DFT results

bare Cu(111), reaction HfCp(NMe2)3 → C11H22HfN3* + H* (by C-H scission; HfCp(NMe2)3 = (cyclopentadienyl)tris(dimethylamido)hafnium) at a full inhibitor layer of 2,2,6,6-tetramethyl-3,5-heptanedione (enol) (bound by Hthd → C11H19O2* + ½ H2; 1.3 per nm²), 1.48 nm² cell, gas at 10 Pa by transition-state theory on rev-vdW-DF2//r²SCAN+rVV10 (remark: not checked against measurements; a product has no bond to the surface, and might desorb; the inhibitors move aside, over an unknown barrier; with estimated vibrations) -> log10 of the reverse rate constant in s⁻¹ at 250 °C 12.3